DFT results

r2SCAN+rVV10 gives the removal of one surface atom as H2O(g) on amorphous InGaZnO4 with 1.7 HF nm⁻² adsorbed on the clean surface (lateral cell area of 1.16 nm²) (remark: not checked against measurements; a rebuilt layer, which a real surface needn't reach; an upper bound; one patch of a glass that a learned potential made) an energy cost of removal at the easiest site found, with any ligands abstracted from the surface of 2.86 eV. DD-PBE0 on HSE06 geometries gives the zirconium-oxygen pair (Zr_Si–O_i) in α-quartz silicon dioxide (charge +2, spin 1, about C1 symmetry, nucleus: Zr with 5 O at 1.89 to 2.36 Å, part of the defect, 3.45 Å from the atom with the most spin) a N↑ − N↓ in the atom's Voronoi cell of -0.001 electrons.